DFT results

amorphous InGaZnO4 of low density (5.53 g/cm³), O atom (neighbours Ga at 1.84 Å (which has 3 O), Zn at 1.94 Å (4 O), Zn at 1.95 Å (4 O), Zn at 2.36 Å (5 O); 3.33 Å from the defect) at an O vacancy (charge 0; the missing O was bonded to 2 Ga and 3 Zn; nearest metals Zn at 1.7 Å, Ga at 1.7 Å, Ga at 2.3 Å, Zn at 2.4 Å and Zn at 2.5 Å), 1 eV broadening, energy scale calibrated to ZnO's measured peak by LAK with a full core hole on r²SCAN geometries (remark: not checked against measurements; a learned potential made the glass) => peak cross-section of the O K-edge absorption (1st of 2 peaks) 1.02 Mb, peak cross-section of the O K-edge absorption (2nd of 2 peaks) 0.76 Mb